Computed values

## ordered Cd$_{0.5}$Mg$_{0.375}$Zn$_{0.125}$Te (I-4m2), under 1 GPa
PBEsol results
relative volume variation: -2.312 %

## ordered HfS$_{0.5}$Se$_{1.5}$, 2D sheet
PBEsol results
remark: doubtful
electron band mass: 0.33 m_0

## Ta$_{6}$NbC$_{7}$ (Immm), -0.5% isotropic strain within the (001) plane
PBEsol results
average DOS within approximately ±0.4 eV of the Fermi level: 0.315 states/eV per atom
total energy per atom referenced to zero strain: 1.262 meV/atom
average in-plane normal stress (+ tensile, − compressive): -3.643 GPa

## δ-WN (P-6m2)
PBE results
average DOS within approximately ±0.2 eV of the Fermi level: 0.500 states/eV per atom
Fermi-surface average of v$_{F}$: 7.180 10⁵ m/s

## AgHgAsS3 (Cc), -3% biaxial strain in the (001) plane
r2SCAN results
electron band mass: 1.08 m_0

## TiVO$_{4}$ (I-4m2), +2.25% biaxial strain in (110), no Poisson relaxation
PBEsol results
mean nearest-neighbour (NN) spacing: 1.938 Å
distance from vanadium to the closest atom in its first coordination shell: 1.931 Å
longest V–neighbour distance in the first coordination sphere: 1.944 Å

## Pb$_{2}$CGe (P3m1)
PBE+D3 results
remark: doubtful: it includes the strain energy of another functional's geometry
formation energy: 1.0 eV atom⁻¹

## CaMgF$_{4}$ (Cmmm), +3.6% uniaxial deformation along [100], cell otherwise fixed
HSE06@PBE results
calculated bandgap: 8.7 eV

## Hf5CN4 (C2/m), -1% uniaxial strain along [010]
PET-MAD-S 1.6 (machine-learned potential) results
mean atomic volume: 12 Å³/atom

## LaLuTaNbO$_{8}$ (P2), +1% isotropic strain within the (010) plane
r2SCAN results
unit cell dimension a: 5.230 Å
unit-cell parameter b: 5.521 Å
unit-cell parameter c: 5.425 Å
crystallographic density D$_{x}$: 7.630 g cm⁻³
mean nearest-neighbour (NN) spacing: 1.992 Å
distance from niobium to the closest atom in its first coordination shell: 1.864 Å

## PdTa$_{2}$S$_{5}$Se, 2D sheet, +3% uniaxial strain along the shortest lattice vector, other dimensions fixed
PW91 results
remark: doubtful
electron work function: 5.6 eV

## DyFeNi$_{4}$ (P-6m2)
PBE results
net spin moment: 1.5 Bohr magnetons per atom
expt.: DyFeNi4 (P6/mmm): saturation moment per atom 0.773 μB

## RhCu$_{2}$ (I4/mmm)
PBE results
crystallographic density D$_{x}$: 9.936 g cm⁻³
mean nearest-neighbour (NN) spacing: 2.581 Å
unit cell dimension a: 2.659 Å
unit-cell parameter c: 10.87 Å
⟨d⟩ from the Rh site to its 12 NNs: 2.648 Å

## K2Na2OI2 (I4/mmm), at 4 GPa
SevenNet-l3i5+D3(BJ) (machine-learned potential) results
mean atomic volume: 26 Å³/atom

## MgCoO2 (Pmn21)
PBEsol results
largest atomic spin magnetic moment: 2.350 μB

## Hf$_{9}$Cr$_{4}$P (P6$_{3}$/mmc)
PBE results
net spin moment: 0.0 Bohr magnetons per atom

## NaMnH3 (Pm-3m)
SevenNet-0 (machine-learned potential) results
remark: not the ground state
Debye temperature (elastic): 510.5 K

## trigonal Hg3SSeTe (No. 156)
Stillinger-Weber (force field) results
bulk elastic modulus: 51 GPa

## Ga$_{2}$AlP$_{3}$ (P3m1), +3.6% shear, axes [11-20] and [1-100]
mBJ results
calculated minimum direct band gap: 2.591 eV

## AlN (F-43m), -2% isotropic strain within the (111) plane
PBE results
frequency of the lowest Γ-point optical mode (negative values denote imaginary frequencies): 656.1 cm-1
average high-frequency dielectric constant: 4.579
mean long-wavelength refractive index: 2.140
birefringence n$_{∥}$ − n$_{⊥}$ relative to the optic axis: 0.021
expt.: unstrained AlN (phase not stated): refractive index 2.2 (single crystal, approximate, nearly constant over 400-600 nm); unstrained AlN (zinc blende, F-43m): electronic permittivity 4.2

## ordered NaMnP$_{0.5}$As$_{0.5}$ (P4mm), NSP calculation
AM05 results
remark: doubtful: it includes the strain energy of another functional's geometry
energy referenced to the solution from a ferromagnetic initial guess: 138.3 meV per Mn atom

## Na$_{2}$MnCl$_{4}$ (Pbam)
PBE results
longest Mn–neighbour distance in the first coordination sphere: 2.602 Å

## YGaAl2N4 (C2/m)
LDA results
mean atomic volume: 10 Å³/atom

## Zn3Al2SnO8 (Cm)
r2SCAN results
electron band mass: 0.30 m_0